First-principles data

Task: estimate the rev-vdW-DF2 result for Al-terminated RuAl(100) with one Al atom in the surface plane replaced by Ge.
Answer: height of Ge relative to the top atomic plane of the clean surface 0.09 Å, shift of Ge from its lattice site 0.09 Å, nearest-neighbor Ge–Ru distance 2.49 Å, nearest-neighbor Ge–Al distance 2.93 Å, partial charge on Ge from Bader analysis 0.02 e and largest shift in a host atom's position 0.03 Å